Calculated properties

When ZrO<sub>2</sub> + 6.25 at.% Pr (cation basis), orthorhombic Pbca, antipolar, with 1.56% of O sites empty to balance the dopant charge (zero external stress, random alloy modelled by one Zr<sub>30</sub>Pr<sub>2</sub>O<sub>63</sub> SQS) is calculated with r2SCAN meta-GGA (remark: not checked against measurements), the pseudocubic lattice parameter, shortest axis is 5.073 Å, the b<sub>pc</sub> (a<sub>pc</sub> ≤ b<sub>pc</sub> ≤ c<sub>pc</sub>) is 5.139 Å and the longest edge of the pseudocubic cell is 5.294 Å.

When yttrium-doped Hf<sub>0.5</sub>Zr<sub>0.5</sub>O<sub>2</sub> in the polar Pca2_1 phase, Y on 12.5% of cation sites with compensating V_O on 3.12% of O sites (epitaxially strained to the (001) plane of the polar phase at -2% biaxial strain, in its own lowest-energy orientation, single Hf<sub>14</sub>Zr<sub>14</sub>Y<sub>4</sub>O<sub>62</sub> SQS) is calculated with DFT-LDA (remark: not checked against measurements), the pseudocubic lattice parameter, shortest axis is 4.935 Å, the b<sub>pc</sub> (a<sub>pc</sub> ≤ b<sub>pc</sub> ≤ c<sub>pc</sub>) is 5.091 Å and the longest edge of the pseudocubic cell is 5.238 Å.

When non-polar orthorhombic (Pbcn) HfO2 with Y on 6.25% of the cation sites and Ta on 6.25% of the cation sites (clamped to the polar phase's (001) plane at -2% biaxial strain, in its own lowest orientation, one quasi-random Hf28Y2Ta2O64 cell) is calculated with r2SCAN+rVV10 (remark: not checked against measurements), the pseudocubic lattice parameter, shortest axis is 4.929 Å, the b<sub>pc</sub> (a<sub>pc</sub> ≤ b<sub>pc</sub> ≤ c<sub>pc</sub>) is 5.134 Å and the longest edge of the pseudocubic cell is 5.731 Å.

We ran DFT (PBEsol) on Hf<sub>0.5</sub>Zr<sub>0.5</sub>O<sub>2</sub> + 6.25 at.% Al (cation basis), orthorhombic Pbca, antipolar, with 1.56% of O sites empty to balance the dopant charge (epitaxially strained to the (001) plane of the polar phase at +1% biaxial strain, in its own lowest-energy orientation, single Hf<sub>15</sub>Zr<sub>15</sub>Al<sub>2</sub>O<sub>63</sub> SQS) (remark: not checked against measurements) and found that its pseudocubic lattice parameter, shortest axis is 4.954 Å, its b<sub>pc</sub> (a<sub>pc</sub> ≤ b<sub>pc</sub> ≤ c<sub>pc</sub>) is 5.065 Å and its longest edge of the pseudocubic cell is 5.283 Å.

We ran r2SCAN meta-GGA on Hf<sub>0.5</sub>Zr<sub>0.5</sub>O<sub>2</sub> + 6.25 at.% Mg (cation basis), orthorhombic Pbca, antipolar, with 3.12% of O sites empty to balance the dopant charge (epitaxially strained to the (001) plane of the polar phase at +2% biaxial strain, in its own lowest-energy orientation, single Hf<sub>15</sub>Zr<sub>15</sub>Mg<sub>2</sub>O<sub>62</sub> SQS) (remark: not checked against measurements) and found that its pseudocubic lattice parameter, shortest axis is 4.958 Å, its b<sub>pc</sub> (a<sub>pc</sub> ≤ b<sub>pc</sub> ≤ c<sub>pc</sub>) is 5.157 Å and its longest edge of the pseudocubic cell is 5.341 Å.

When polar orthorhombic (Pca21) Hf<sub>0.5</sub>Zr<sub>0.5</sub>O<sub>2</sub> (epitaxially strained to the (011) plane of the polar phase at -2% biaxial strain, in its own lowest-energy orientation, single Hf<sub>16</sub>Zr<sub>16</sub>O<sub>64</sub> SQS) is calculated with r2SCAN meta-GGA (remark: not checked against measurements), the pseudocubic lattice parameter, shortest axis is 5.056 Å, the b<sub>pc</sub> (a<sub>pc</sub> ≤ b<sub>pc</sub> ≤ c<sub>pc</sub>) is 5.068 Å and the longest edge of the pseudocubic cell is 5.161 Å.

When tetragonal (P42/nmc) ZrO2 with La on 3.12% of the cation sites and H on 1.56% of the anion sites (stress-free, one quasi-random Zr31LaO63H cell) is calculated with r2SCAN+rVV10 (remark: not checked against measurements), the pseudocubic lattice parameter, shortest axis is 5.100 Å, the b<sub>pc</sub> (a<sub>pc</sub> ≤ b<sub>pc</sub> ≤ c<sub>pc</sub>) is 5.100 Å and the longest edge of the pseudocubic cell is 5.218 Å.

When 12.5 cat% La-doped t-HfO<sub>2</sub> (P42/nmc) with charge-compensating vacancies on 3.12% of the oxygen sites and dopants filling, one after another, neighboring cation layers normal to the polar-phase b axis (Hf<sub>28</sub>La<sub>4</sub>O<sub>62</sub> supercell, cell shape and volume relaxed to zero stress) is calculated with r2SCAN+rVV10 (remark: not checked against measurements; the tetragonal cell is distorted, and is tetragonal only on average), the pseudocubic lattice parameter, shortest axis is 5.131 Å, the b<sub>pc</sub> (a<sub>pc</sub> ≤ b<sub>pc</sub> ≤ c<sub>pc</sub>) is 5.155 Å and the longest edge of the pseudocubic cell is 5.162 Å.